Calculated properties

compound  space group  case  theory  remark  result
W4Ru3  R3m  -  DFT-PBEsol  without LO-TO splitting  highest phonon wavenumber at q = 0 (without LO–TO splitting) 215 cm-1
Cs2PbI2At2  I4/mmm  at 1.5 GPa  r2SCAN+SOC  -  cell volume per atom 51.0 A^3/atom